Computed values

r2SCAN meta-GGA predicts that CdI2Cl [C2] (remark: doubtful: it relaxed to a cell whose proportions differ from the given one's by over 8%) has a hole effective mass mh* harmonically averaged over directions of 1.085 m₀ and a largest normal-mode wavenumber at the simulation cell's Brillouin-zone center of 238.7 cm-1.
DFT-LDA gives MgZnCdSe3 [P21] a hole effective mass mh* harmonically averaged over directions of 0.349 m₀.
DFT (PBEsol) gives In4Si3GeO14 [P1] (remark: doubtful: the cell isn't fully relaxed) a hole effective mass mh* harmonically averaged over directions of 1.883 m₀, a VRH shear modulus G of 58.45 GPa, a VRH Young's modulus of 154.0 GPa, a largest normal-mode wavenumber at the simulation cell's Brillouin-zone center of 1156 cm-1, an energy relative to the composition-weighted average of In2Si2O7 and In2Ge2O7 in their P21/c forms of 4.037 meV atom⁻¹ and a Poisson's ratio (Voigt–Reuss–Hill average) of 0.317.
r2SCAN+rVV10+SOC predicts that ScGa4AlSb6 [P3m1] has a hole effective mass mh* harmonically averaged over directions of 0.135 m₀.
TPSS predicts that RbNaMg2Bi2 [P4mm] (remark: doubtful: the gap is so narrow that the bands may be inverted) has a hole effective mass mh* harmonically averaged over directions of 0.419 m₀.
MGGAC predicts that BaMgTe2 [R-3m] has a hole effective mass mh* harmonically averaged over directions of 0.409 m₀.
r2SCAN meta-GGA gives MgCd3STe3 [R3m] a hole effective mass mh* harmonically averaged over directions of 0.273 m₀.
r2SCAN meta-GGA predicts that Ba3HfTi2O9 [P-3m1] (remark: doubtful) has a hole effective mass mh* harmonically averaged over directions of 1.239 m₀.
DFT (PBEsol) gives Sc2InF7 [Cmmm] a hole effective mass mh* harmonically averaged over directions of 2.961 m₀, a VRH shear modulus G of 35.46 GPa, a VRH Young's modulus of 93.16 GPa, a Poisson's ratio (Voigt–Reuss–Hill average) of 0.314, a speed of sound (longitudinal, polycrystalline) of 5.740 km/s and an aggregate shear-wave velocity VS of 2.992 km/s.
r2SCAN meta-GGA predicts that RbKNaP [F-43m] has a hole effective mass mh* harmonically averaged over directions of 0.536 m₀.
DFT (PBEsol) predicts that SnZrCl6 [R-3] (remark: doubtful) has a hole effective mass mh* harmonically averaged over directions of 1.529 m₀.
DFT (PBEsol) gives Mg3HgTe4 [Pm] a hole effective mass mh* harmonically averaged over directions of 0.299 m₀.
r2SCAN meta-GGA gives AlIn5SbAs5 [P1] (remark: doubtful: the gap is so narrow that the bands may be inverted) a hole effective mass mh* harmonically averaged over directions of 0.077 m₀.
AM05 gives KAgMgS2 [P2/c] (remark: doubtful) a hole effective mass mh* harmonically averaged over directions of 0.631 m₀.
DFT-LDA gives BaPdO3 [C2/m] (remark: doubtful) a hole effective mass mh* harmonically averaged over directions of 2.178 m₀.
rev-vdW-DF2 predicts that Ag2WTe4 [I-42m] has a hole effective mass mh* harmonically averaged over directions of 0.542 m₀.